DFT results

Q: What does ωB97M-V/SMD//B3LYP-D4 with 12 explicit outer waters give for the aqueous complex-formation reaction Mn(C2H4NO2)(H2O)4⁺ + C2H4NO2⁻ = Mn(C2H4NO2)2(H2O)2⁰ + 2 H2O (ligand, in any protonation state: glycinate) (remark: this method missed its lab check; the method's mean absolute error on like measurements is 2.5 log units)?
A: The binding constant expressed as log10 K at 25 °C is 2.6 and the standard Gibbs free energy of reaction at 25 °C is -14.9 kJ/mol.

Q: What does ωB97M-V/SMD//B3LYP-D4 with 12 explicit outer waters give for the aqueous equilibrium [VO(H2O)5]²⁺ + C2H4NO2⁻ ⇌ [VO(C2H4NO2)(H2O)3]⁺ + 2 H2O (ligand, in any protonation state: glycinate) (remark: this method missed its lab check; the method's mean absolute error on like measurements is 2.5 log units; a structure keeps a stray imaginary mode)?
A: The binding constant expressed as log10 K at 25 °C is 9.4 and the standard Gibbs free energy of reaction at 25 °C is -53.7 kJ/mol.